Computed values

## P substituting for Ir at the metastable form of the coincidence interface of IrAl(110) with O-terminated α-quartz SiO2(0001), one solute atom per 1.27 nm², matched at 10:6 surface cells, rotated by 0°, SiO2 strained by 1.4% and -0.6%
r2SCAN results
remark: not checked against measurements; an idealized interface, with no sites tried inside the SiO2; the partner has distorted; the clean interface may be only metastable; the host has moments that may be an artifact
solute binding energy at the most stable site relative to a substitutional site in bulk IrAl, negative if bound: -5.69 eV

## Ru substituting for Al at the Σ3 (112)[1-10] symmetric tilt grain boundary in IrAl with the CsCl structure, one solute atom per 0.88 nm²
r2SCAN results
remark: not checked against measurements
solute binding energy at the most stable site relative to a substitutional site in bulk IrAl, negative if bound: -1.27 eV